Calculated properties

We ran SCAN on GeSc2Se2Te2 [I-4m2] (+2.25% uniaxial strain along [100]) and found that its electron effective mass is 0.40 electron masses.

When CoFe3Mn4Pt4 [Pmm2] is calculated with PBE, the density is 12.15 g/cm³, the mean distance to the nearest neighbour is 2.662 Å, the lattice constant a is 3.826 Å, the lattice constant b is 3.830 Å, the lattice constant c is 11.44 Å and the mean distance from the Mn site to its 12 nearest neighbours is 2.707 Å.

We ran r2SCAN+D3(BJ) on HfPtSe4 [C2/m] (-0.8% biaxial strain in the (100) plane) and found that its volume is 23.4 Å³ per atom.

We ran revPBE+D3 on AuLi2Cl3 [Cmcm] and found that its hole mass (harmonic mean over directions) is 1.557 m_e.

We ran PBE on C8Si5Zr3 [P-4] (+1% biaxial strain in the (100) plane) and found that its hole mass (harmonic mean over directions) is 0.731 m_e.

We ran HSE06@PBE on H3ISr2 [P-3m1] (-1% uniaxial strain along [1-100]) and found that its computed smallest direct gap is 3.608 eV.

When InLu4NbO10 [Cc] is calculated with HSE06, the computed smallest direct gap is 4.540 eV.

When AlB3P4 [P-43m] is calculated with r2SCAN, the electron effective mass is 0.33 electron masses.

We ran PBE on CsKO [F-43m] (+1.6% biaxial strain in the (111) plane) and found that its energy relative to the unstrained cell is -0.494 meV/atom and its mean in-plane stress, positive in tension is -0.129 GPa.

When H4MoN2Si [Amm2] is calculated with rev-vdW-DF2, the volume is 10.8 Å³ per atom.

We ran PBE on PbGeSi2N4O2 [P1] and found that its electron effective mass is 0.59 electron masses.

We ran r2SCAN on N5Nb2TaZr2 [Imm2] (+1% uniaxial strain along [100]) and found that its lattice constant a is 3.193 Å, its lattice constant b is 4.453 Å, its lattice constant c is 15.86 Å, its density is 9.116 g/cm³, its mean distance to the nearest neighbour is 2.217 Å and its shortest distance from N to its first shell of neighbours is 2.180 Å.